First-principles data

crystal	symmetry	case	method	remark	result
amorphous In-Ga-Zn oxide (In:Ga:Zn = 2:2:1)	-	O atom (of a hydroxyl; neighbours In at 2.17 Å (which has 6 O), In at 2.24 Å (6 O), In at 2.28 Å (6 O); H at 0.988 Å; 0.99 Å from the defect) at interstitial H (charge +1; as a hydroxyl; nearest metals In at 2.3 Å, Ga at 2.6 Å, In at 2.6 Å, In at 2.7 Å and Ga at 2.9 Å)	HSE06 ΔSCF on r²SCAN geometries	a learned potential made the glass; without the cell's charged background, about 0.2 eV higher per unit of positive charge	oxygen 1s core-level binding energy minus its mean value in the film without defects 1.22 eV
[Ru(C3H3O4)(H2O)4]2+ = [Ru(C3H2O4)(H2O)4]+ + H+ (aqueous)	-	ligand, in any protonation state: malonate	ωB97M-V/SMD//B3LYP-D4 with no outer waters and a literature proton hydration energy	this method missed its lab check; the method's mean absolute error on like measurements is 4.1 log units	acid dissociation exponent at 25 °C -5.7; ΔG° of reaction at 25 °C -32.3 kJ mol⁻¹
a free-standing (001) film of 6 cation layers cut from α-PbO2-type (Pbcn) TiO2	-	indexed on a 4.5 × 5.5 × 4.9 Å cell, bare	r²SCAN on r²SCAN+rVV10 geometries	not checked against measurements	E_surf (mean of both faces) 1.31 J/m^2; magnitude of the vacuum-level offset between the two faces 0.00 eV
an SnS-type monolayer of SnSe	-	at +2% biaxial strain, in a form with no polar shift, on the polar form's lattice	LDA	not checked against measurements	relative energy E_rel with the polar configuration as reference 5.83 meV per 4-atom cell
H:Si(001)-2×1	-	band of the twist of GeH2 bonded to two Si (mixed with the wag of GeH2 bonded to two Si; 2 modes per cell) at the reacting site before the step H* + H* → H2(g) (with one atom from each of two neighbouring top atoms that aren't dimerised (GeH-H and GeH-H); each site atom also has an outer H), 2.4 nm² cell	r²SCAN+rVV10	-	harmonic band position averaged over modes with intensities as weights 573 1/cm; harmonic frequency ω of the deuterated analog (D for H) 406 1/cm
H-terminated Si0.5Ge0.5(100)-(2×1) (one H per dimer atom) after adsorption of 3.3 O atoms/nm²	-	removal of one surface atom as SiO(g), 1.23 nm² cell	rev-vdW-DF2//r²SCAN+rVV10	not checked against measurements; a rebuilt layer, which a real surface needn't reach; an upper bound; one random arrangement of the alloy	energy of removal at the most favourable site found, using surface ligands where any are needed 3.51 eV
Hf2Si (dihafnium silicide)	#140	0.2 at.% excess Si	PBEsol + dilute-defect thermodynamics	the same calculation in r2SCAN missed its lab check on diffusion in compounds	effective Ea of diffusion by the Hf vacancy mechanism at 300 °C, basal plane, sum of formation and migration energies 4.97 eV
Cl⁻ production by DEA to gas-phase TaCl5(NH3) with TaCl4(NH3) as the neutral fragment	-	-	ωB97M-V//ωB97X-D3(BJ)	not checked against measurements	thermochemical onset at 0 K 0.05 eV
SiC	P63mc	4H polytype, in shear on (10-10) along [-12-10], other stresses relaxed	RPBE	-	shear stress (true) at 21% applied shear strain 31.2 GPa; shear stress (true) at 24.5% applied shear strain 33.0 GPa; shear stress (true) at 28% applied shear strain 33.8 GPa; shear stress (true) at 31.5% applied shear strain 33.4 GPa; shear stress (true) at 35% applied shear strain 31.7 GPa
gaseous BiH2(SMe)	-	-	PBE0-D3(BJ)	-	coordination bond length Bi-H, central atom to ligand 1.795 Å; coordination bond length Bi-S, central atom to ligand 2.504 Å; intrinsic atomic orbital (IAO) charge of the central Bi atom 0.46 e; Q_Bader of the central Bi 0.94 e
interstitial O at the (112)[1-10] symmetric tilt grain boundary in C11b MoSi2	-	1.22 solute atoms per nm²	LAK + Landauer transport	the same calculation in r2SCAN missed its lab check on pure metals' clean boundaries; may not be converged; sensitive to the cell, as the crystal has few channels	additional specific resistance due to the solute 11.8 fΩ m²; resistance-area product 28.1 fΩ m²; mean electron reflection probability 76.6 %; G/A (Landauer) 0.02721 ×10¹⁵ S/m²
electron-induced ion-pair dissociation of gaseous Mo(C6H6)(CO)3 into CO⁺ and Mo(C6H6)(CO)2⁻	-	-	PBE0-D3(BJ)//ωB97X-D3(BJ)	not checked against measurements	thermochemical onset at 0 K 15.10 eV
Al7BN8	#8	beryllium-on-boron substitution, an ordered alloy, with the pure elements as reservoirs	rev-vdW-DF2 with HSE06 band edges	not checked against measurements	formation energy with the Fermi level at midgap -0.93 eV; most stable charge state with the Fermi level at midgap -1 e
diamond (carbon)	-	hydrogen interstitial neighboring substitutional aluminum, in its lowest form at each charge	HSE06	the pair may not be bound	ΔE_form at ε_vol = -1.5% (hydrostatic), q = -1, EF at VBM 665 meV; ΔE_form at ε_vol = +1.5% (hydrostatic), q = -1, EF at VBM -652 meV; strain-induced change in formation energy of the defect in charge state -1 with the Fermi level at the valence band maximum, most favourable orientation, (001) biaxial strain of -2% 1203 meV; strain-induced change in formation energy of the defect in charge state -1 with the Fermi level at the valence band maximum, most favourable orientation, (001) biaxial strain of +2% -1892 meV; ΔE_form (-1% strain, uniaxial stress ∥ [110], q = -1, EF at VBM, most stable orientation) 235 meV; ΔE_form (+1% strain, uniaxial stress ∥ [110], q = -1, EF at VBM, most stable orientation) -585 meV
cubic calcium fluoride	-	sulfur-on-fluorine substitution	G₀W₀@r²SCAN + r²SCAN relaxation energies	the host's gap may be too narrow; not converged with the cell's size; not checked against measurements	transition level ε(+/0) measured from the VBM 5.05 eV; transition level ε(0/-) measured from the VBM 6.34 eV
adsorbed Ru monomer on Ir(111) stretched biaxially by 1.5%	-	-	RPBE	not checked against measurements; functionals disagree on its spin	ΔE_hop, easy direction 0.372 eV
MgO (magnesium oxide)	#225	germanium-on-magnesium substitution, neutral, 1e20 defects/cm³	PBEsol (partly with r²SCAN force constants) + T-matrix and Boltzmann transport	the same calculation in r2SCAN missed its lab check	lattice thermal conductivity at room temperature with defect scattering from the mass difference only 45.6 W/mK; lattice thermal conductivity κL at room temperature including only the force-constant perturbation of the defect 46.2 W/mK
F-for-O substitution in amorphous In-Ga oxide with 3 In to every 1 Ga	-	at an O site originally bonded to In at 2.14 Å, In at 2.19 Å, In at 2.28 Å	HISS	a learned potential made the glass; not checked against measurements; one site in one model	transition level ε(+/-) measured down from the CBM -1.54 eV
α-quartz SiO2(0001) with 9.7 geminal OH groups per nm²	-	etch step (*O)SiF3 + H2O(g) → *OH + SiF3(OH)(g) (H2O breaking the last Si-O back bond; once the site has reacted with 1 HF), 1.44 nm² cell	RPBE//r²SCAN+rVV10	not checked against measurements	reactant adsorption energy before reaction (negative means binding) 0.31 eV; reaction energy from the separated reactants to the separated products -0.68 eV; overall reaction energy at the most favorable site found, separated reactants to separated products -0.72 eV; ΔE_rxn (separated reactants → adsorbed products, before desorption) -0.50 eV; ΔE_des of the gaseous product -0.18 eV
parallel bilayer of WS2 on MoS2 in AbA AbA stacking	-	sites lettered from the bottom, anions in capitals, strained to a common lattice	rev-vdW-DF2	not checked against measurements	electrostatic potential jump from the vacuum below to the vacuum above 15.6 mV
amorphous mixed oxide of indium, gallium and zinc in the atomic proportions 3:1:2	-	O atom (neighbours Ga at 1.95 Å (which has 5 O), In at 2.05 Å (5 O), In at 2.15 Å (6 O), In at 2.35 Å (4 O); 2.9 Å from the defect) at an O vacancy (charge 0; the missing O was bonded to 3 In and 1 Zn; nearest metals Zn at 1.6 Å, In at 1.9 Å, In at 2.5 Å, In at 2.9 Å and In at 3.1 Å)	r²SCAN with a full core hole	such values missed their lab check; a learned potential made the glass; it may ionize in a larger cell	shift in the O K-edge absorption threshold with respect to the same atom without the defect -0.12 eV; defect-induced shift of the same atom's O K-edge absorption centroid 0.06 eV
[HfF5(OH)]2− in water	-	octahedral, singlet	ωB97M-V/SMD//B3LYP-D4 with 12 explicit outer waters	-	total charge on the outer waters from IAO population analysis -0.44 e
AlN (aluminum nitride)	#186	ordered alloy with Y substituting for 1 of 8 Al atoms, wurtzite structure, neutral Al7YN8 cell of symmetry P3m1, in tension along [0001], other stresses relaxed	PBEsol	-	true tensile stress at 1% strain 2.47 GPa; true tensile stress at 2.5% strain 6.35 GPa; true tensile stress at 5% strain 12.9 GPa; true tensile stress at 7.5% strain 19.2 GPa; true tensile stress at 10% strain 24.9 GPa; true tensile stress at 12.5% strain 29.2 GPa
gas-phase dissociation Ru(acac)(CO)2 → Ru(CO)2 + acac	-	acac: acetylacetonato	ωB97M-V//ωB97X-D3(BJ)	not checked against measurements	bond dissociation energy D_0 4.40 eV
bare Mo(110)	-	reaction Mo(NMe2)4 → C8H23MoN4* + H* (by C-H scission; Mo(NMe2)4 = tetrakis(dimethylamido)molybdenum), 1.12 nm² cell	r²SCAN+rVV10	other bonds change too	Bader charge on the reacting Mo atom in the transition state 0.19 e; Bader charge on the reacting C atom in the transition state 0.20 e; Bader charge on the reacting H atom in the transition state -0.22 e
a regular In-O bond near the interface of amorphous Al2O3 on amorphous In3GaZn2O8	-	3.3 Å into the amorphous In3GaZn2O8 from interface 2, total charge 0, reaction: among the atoms of In-O + HF, a step that breaks Zn-O and O-H and forms Zn-O, Zn-O and O-H	HSE06	one path at one site in one model; not checked against measurements	EIS − E(site⁰) − E(HF, gas) -0.65 eV; energy change from the isolated neutral site and gaseous HF to the final state -0.94 eV
gaseous SiMe3	-	name: trimethylsilyl radical	CCSD(T)//ωB97X-D3(BJ)	not checked against measurements	vertical ionization energy 7.30 eV; IE_ad 6.26 eV; vertical electron affinity (VEA) 0.35 eV; vertical detachment energy of the anion 1.43 eV
dicobalt hexacarbonyl tert-butylacetylene adsorbed on a free monolayer of MoS2, with one top S in 16 missing	-	coverage 0.72 per nm², intact	RPBE-D3//r²SCAN+rVV10	not checked against measurements	adsorption energy, negative when adsorption is favourable -0.95 eV
tetragonal (P42/nmc) Hf0.5Zr0.5O2 with Gd on 6.25% of the cation sites and F on 3.12% of the anion sites	-	stress-free, one quasi-random Hf15Zr15Gd2O62F2 cell	r²SCAN+rVV10	not checked against measurements	smallest of the three pseudocubic lattice parameters 5.091 Å; length of the middle pseudocubic axis 5.102 Å; length of the longest pseudocubic cell edge 5.205 Å
amorphous InGaZnO4 generated with a cooling rate of 270 K/ps	-	In atom (bonded to 4 O; 3.71 Å from the defect) at an O vacancy (charge +2; the missing O was bonded to 1 In, 2 Ga and 1 Zn; nearest metals Ga at 2.1 Å, In at 2.2 Å, Ga at 2.3 Å, Zn at 2.4 Å and Ga at 3.6 Å)	LAK on r²SCAN geometries	such values missed their lab check, which had only other elements; a learned potential made the glass	¹¹⁵In quadrupolar coupling constant C_Q 211 MHz
a-InZnO (In:Zn = 1:3)	-	Zn atom (bonded to 4 O; 2.63 Å from the defect) at interstitial H (charge -1; as H on metal; nearest metals Zn at 1.7 Å, Zn at 1.7 Å, Zn at 2.6 Å, In at 3.0 Å and Zn at 3.1 Å)	r2SCAN	not checked against measurements; a learned potential made the glass; usually not the lowest form at this charge; includes a lasting rearrangement of the glass; without the cell's charged background, about 0.2 eV higher per unit of positive charge; with the core hole its sign may differ	initial-state contribution to the Zn 1s binding energy shift from the average over Zn atoms in the defect-free film 0.27 eV; initial-state Zn 1s core-level shift (CLS) from the same atom's binding energy in the pristine structure -0.02 eV
monoclinic hafnium oxide	-	nickel-on-hafnium substitution, charge +1, spin 1/2, about C1 symmetry, nucleus: Ni with 6 O at 1.84 to 2.06 Å, part of the defect, 1.95 Å from the atom with the most spin	HSE06	not checked against measurements; a lower, rearranged state exists; the ground state is unsure; the sign means little, as η is near 1	nuclear quadrupole coupling constant e²qQ/h of ⁶¹Ni -15.0 MHz; asymmetry parameter η 0.90